Computed values

r2SCAN with semicore states run on a-InGaZnO4 (low density, 5.53 g/cc), O atom (bonded to 3 In and 1 Zn at 1.91 to 2.52 Å), quenched sample no. 6, free of defects (remark: such values missed their lab check; a learned potential made the glass) finished: ¹⁷O NMR quadrupolar coupling parameter C_Q = 3.83 MHz
HSE06 on r2SCAN geometries run on amorphous In-Ga-Zn oxide (In:Ga:Zn = 1:4:1), O atom (bonded to 3 Ga at 1.85 to 1.92 Å), defect-free, quenched sample 2 (remark: such values missed their lab check; a learned potential made the glass) finished: ¹⁷O NMR quadrupolar coupling parameter C_Q = 4.12 MHz
HSE06 on r2SCAN geometries run on amorphous indium-gallium oxide (1:1 In:Ga), O atom (bonded to 2 In and 2 Ga; 3.72 Å from the defect) at interstitial H (charge -1; as a hydroxyl; nearest metals Ga at 2.5 Å, In at 2.6 Å, In at 2.8 Å, In at 2.9 Å and In at 3.0 Å) (remark: such values missed their lab check; a learned potential made the glass; metals trap two of the electrons, and in HSE06 such forms are almost never as stable as charge +1; includes a lasting rearrangement of the glass) finished: ¹⁷O NMR quadrupolar coupling parameter C_Q = 2.37 MHz
LAK on r2SCAN geometries run on a-InGaZnO (In:Ga:Zn = 5:1:6), O atom (bonded to 2 In, 1 Ga and 1 Zn; 3.13 Å from the defect) at interstitial H (charge -1; as a hydroxyl; nearest metals Zn at 2.4 Å, Zn at 2.5 Å, In at 2.6 Å, In at 2.6 Å and In at 3.1 Å) (remark: such values missed their lab check; a learned potential made the glass; it may ionize in a larger cell; metals trap two of the electrons, and in HSE06 such forms are almost never as stable as charge +1; includes a lasting rearrangement of the glass) finished: ¹⁷O NMR quadrupolar coupling parameter C_Q = 2.22 MHz
r2SCAN run on amorphous indium-zinc oxide (1:2 In:Zn), O atom (bonded to 1 In and 2 Zn; 2.53 Å from the defect) at an O vacancy holding two H (charge 0; as two H on metals; the missing O was bonded to 4 In; nearest metals In at 2.3 Å, In at 2.6 Å, In at 2.6 Å, In at 2.8 Å and Zn at 3.0 Å) (remark: such values missed their lab check; a learned potential made the glass) finished: ¹⁷O NMR quadrupolar coupling parameter C_Q = 4.17 MHz, quadrupolar asymmetry = 0.47
LAK on r2SCAN geometries run on a-InGaZnO (In:Ga:Zn = 4:2:3), O atom (bonded to 1 In, 1 Ga and 1 Zn; 2.82 Å from the defect) at an O vacancy holding two H (charge +2; as one H on metal and a hydroxyl; the missing O was bonded to 1 In, 1 Ga and 2 Zn; nearest metals Ga at 1.8 Å, Zn at 2.1 Å, In at 2.5 Å, Zn at 2.9 Å and Zn at 3.5 Å) (remark: such values missed their lab check; a learned potential made the glass) finished: ¹⁷O NMR quadrupolar coupling parameter C_Q = 4.70 MHz
r2SCAN run on a-InGaZnO (In:Ga:Zn = 3:1:2), O atom (bonded to 2 In, 1 Ga and 1 Zn; 3.35 Å from the defect) at interstitial H (charge +1; as a hydroxyl; nearest metals Zn at 2.3 Å, Zn at 2.5 Å, Zn at 2.5 Å, In at 2.6 Å and In at 2.7 Å) (remark: such values missed their lab check; a learned potential made the glass) finished: ¹⁷O NMR quadrupolar coupling parameter C_Q = 2.28 MHz, quadrupolar asymmetry = 0.55
HSE06 on r2SCAN geometries run on amorphous gallium-zinc oxide (1:1 Ga:Zn), O atom (bonded to 2 Ga and 1 Zn; 3.00 Å from the defect) at an O vacancy holding one H (charge +1; as H on metal; the missing O was bonded to 2 Ga and 2 Zn; nearest metals Zn at 1.8 Å, Zn at 2.0 Å, Ga at 2.5 Å, Zn at 3.0 Å and Ga at 3.0 Å) (remark: such values missed their lab check; a learned potential made the glass) finished: ¹⁷O NMR quadrupolar coupling parameter C_Q = 4.71 MHz
r2SCAN run on am-Ga2O3, O atom (bonded to 3 Ga; 3.47 Å from the defect) at an O vacancy (charge 0; the missing O was bonded to 3 Ga; nearest metals Ga at 1.6 Å, Ga at 1.6 Å, Ga at 3.0 Å, Ga at 3.1 Å and Ga at 3.8 Å) (remark: such values missed their lab check; a learned potential made the glass; the sign means little, as η is near 1) finished: ¹⁷O NMR quadrupolar coupling parameter C_Q = -5.36 MHz, quadrupolar asymmetry = 1
r2SCAN run on a-InGaZnO (In:Ga:Zn = 1:3:2), O atom (bonded to 1 In and 2 Ga; to 1 In, 2 Ga and 1 Zn without the defect; 1.55 Å from the defect) at an O vacancy (charge +2; the missing O was bonded to 2 In and 1 Ga; nearest metals Ga at 2.0 Å, Ga at 2.4 Å, In at 2.4 Å, In at 3.0 Å and Ga at 3.0 Å) (remark: such values missed their lab check; a learned potential made the glass; includes a lasting rearrangement of the glass) finished: ¹⁷O NMR quadrupolar coupling parameter C_Q = 3.67 MHz, quadrupolar asymmetry = 0.44
LAK on r2SCAN geometries run on amorphous In-Ga-Zn oxide (In:Ga:Zn = 2:1:1), O atom (bonded to 3 In and 1 Zn; 3.89 Å from the defect) at interstitial H (charge -1; as a hydroxyl; nearest metals Ga at 2.4 Å, Zn at 2.5 Å, In at 2.6 Å, Zn at 2.7 Å and Ga at 3.1 Å) (remark: such values missed their lab check; a learned potential made the glass; metals trap two of the electrons, and in HSE06 such forms are almost never as stable as charge +1; includes a lasting rearrangement of the glass) finished: ¹⁷O NMR quadrupolar coupling parameter C_Q = 1.45 MHz
HSE06 on r2SCAN geometries run on am-In2O3, O atom (bonded to 4 In at 2.07 to 2.21 Å), quenched sample no. 1, free of defects (remark: such values missed their lab check; a learned potential made the glass) finished: ¹⁷O NMR quadrupolar coupling parameter C_Q = -1.66 MHz